Calculated properties

Formula	Space group	Method	Remark	Formation energy from the elements [eV atom⁻¹]
rhombohedral ZrSi$_5$N$_8$	R$\bar{3}$m	PBEsol	doubtful: it includes the strain energy of another functional's geometry	-1.02
rhombohedral CuInBr$_4$	R$\bar{3}$m	MACE-MPA-0 (machine-learned potential)	-	-0.56
ZrNbSi2	P21/m	PBEsol	-	-0.82
NbMnFe4	P-6m2	PET-OMat-S (machine-learned potential)	-	-0.02
trigonal Cs$_2$CuScCl$_6$	P$\bar{3}$m1	PBEsol	-	-1.86
orthorhombic Sn$_2$CO$_6$	C222	RPBE+D3	doubtful: it includes the strain energy of another functional's geometry	-0.99
tetragonal Sr$_2$SnMnO$_6$	P4/mmm	PBEsol	not the ground state; doubtful: it includes the strain energy of another functional's geometry	-2.35
rhombohedral Zn$_2$SnGeO$_6$	R3	PBE	doubtful: it includes the strain energy of another functional's geometry	-1.48